With DD-RSH-CAM, we obtain for Sr_Al in zincblende AlP (remark: this method missed its lab check on levels) a zero-phonon line (ZPL) for electron capture at q = 0 of 1.37 eV, a Franck–Condon relaxation energy on electron trapping by the 0 charge state of 0.42 eV, an average phonon energy for electron capture in charge state 0 of 34 meV, a classical energy barrier to non-radiative electron capture by the defect in charge state 0 of 0.54 eV, a luminescence peak if a centre of charge 0 captures an electron radiatively of 0.95 eV and a free-to-bound emission linewidth at 300 K (electron capture in charge state 0) of 0.37 eV. With DD-RSH-CAM, we obtain for P on Se's site in MgZn3Se4 [P-43m] (an ordered alloy) (remark: this method missed its lab check on levels) a zero-phonon line (ZPL) for electron capture at q = 0 of 2.26 eV, a Franck–Condon relaxation energy on electron trapping by the 0 charge state of 0.53 eV, an average phonon energy for electron capture in charge state 0 of 32 meV, a lower-bound Huang-Rhys factor for capture of an electron by the defect with charge 0 of 16.8, a classical energy barrier to non-radiative electron capture by the defect in charge state 0 of 1.41 eV and a luminescence peak if a centre of charge 0 captures an electron radiatively of 1.73 eV. Calculations on K replacing Zn in sphalerite ZnTe with HSE06 (remark: a charge may not be stable; not checked against measurements) yield a zero-phonon line (ZPL) for electron capture at q = 0 of 1.87 eV, a Franck–Condon relaxation energy on electron trapping by the 0 charge state of 0.58 eV, an average phonon energy for electron capture in charge state 0 of 12 meV, a lower-bound Huang-Rhys factor for capture of an electron by the defect with charge 0 of 46.9, a classical energy barrier to non-radiative electron capture by the defect in charge state 0 of 0.72 eV and a luminescence peak if a centre of charge 0 captures an electron radiatively of 1.29 eV. With DD-RSH-CAM, we obtain for Si_Te in ordered Mg₀.₇₅Cd₀.₂₅Te [#215] (atomically ordered alloy) a zero-phonon line energy E_ZPL for capture of a hole by the defect with charge -1 of 1.72 eV, a lattice relaxation energy for hole capture by the -1 charge state of 0.48 eV, a mean phonon energy of the q → q + 1 hole-capture transition with q = -1 of 25 meV, a lower-bound estimate of the Huang–Rhys parameter S for hole trapping in charge state -1 of 19.2, a classical barrier for nonradiative hole capture in charge state -1 of 0.79 eV and a peak photon energy emitted if hole capture by the -1 charge state is radiative of 1.23 eV.